DFT results

Formula & Symmetry & Functional & Hydrogenic donor binding energy [meV] & Orbit radius of a donor electron in the hydrogenic model [Å] & Static dielectric constant for point-charge screening \\
\hline
O6 Pb2 Sb1 Y1 & P2_1/c & r²SCAN & 2.2 & 53.5 & 61.8 \\
Na2Pb2TeSe2 & R-3m & r²SCAN & 1.0 & 101.8 & 76.4 \\
Cu1 Li1 Te1 & F-43m & r2SCAN+rVV10 & 19.2 & 24.9 & 14.3 \\
NaCl-type cadmium monosulfide & - & r²SCAN & 4.5 & 55.4 & 29.0 \\
LiCu4Ga15As10S10 & P-4 & r²SCAN & 9.4 & 63.3 & 12.1 \\
Hg5 In2 S8 & I-4m2 & r2SCAN+rVV10 & 4.7 & 82.1 & 18.7 \\
Cd1 Mg2 Te3 & Cc & r2SCAN+rVV10 & 39.2 & 22.6 & 8.1 \\
MgIn10Se10S6 & R3m & r2SCAN+rVV10 & 7.2 & 72.1 & 13.9 \\
S2 Se1 Zn3 & I-4m2 & r²SCAN & 31.9 & 25.3 & 8.9 \\
Cu1 Lu1 Se2 & Pnma & r²SCAN & 52.3 & 9.0 & 15.2 \\
MgHg4SeS4 & P21 & r2SCAN+rVV10 & 4.3 & 104.9 & 16.0 \\
Be1 Hg4 Se8 Zn3 & P1 & r2SCAN+rVV10 & 5.4 & 94.0 & 14.2 \\